Computed values

Formula; Symmetry; Theory; Bulk modulus K [GPa]; measured
AgSnF6; P-1; r2SCAN meta-GGA; 23; -
PtB₂₆N₂₇; P1; r2SCAN+rVV10; 135; -
lutetium zirconium germanide LuZr₅Ge₄; Amm2; r2SCAN meta-GGA; 119; -
cesium magnesium phosphide CsMg₄P₃; R3̄m; r2SCAN+rVV10; 45; -
Gd₂Ru₃Al intermetallic; P6₃/mmc; r2SCAN meta-GGA; 138; -
β-ditantalum hydride; -; r2SCAN meta-GGA; 214; -
ZrPd₂ intermetallic; I4/mmm; r2SCAN meta-GGA; 161; -
fcc magnesium metal; -; r2SCAN+rVV10; 39; Mg (P63/mmc): bulk modulus = 36.9 GPa
TaNbO4; I41/a; r2SCAN meta-GGA; 253; -
Y₅BSe₄; I4/m; r2SCAN+rVV10; 82; -
MnZn₅ intermetallic; Cmmm; r2SCAN meta-GGA; 92; -
Ba₂PtCu intermetallic; R3m; r2SCAN meta-GGA; 20; -
mercury cadmium telluride HgCd₄Te₅; R3m; r2SCAN+rVV10; 41; -
defect pyrochlore PbTcO₃; -; r2SCAN meta-GGA; 162; -
lithium neodymium tin oxide LiNdSn₂O₆; Pmc2₁; r2SCAN meta-GGA; 155; -
lanthanum platinum copper silicide La₂Pt₃CuSi₄; P4̄m2; r2SCAN meta-GGA; 144; -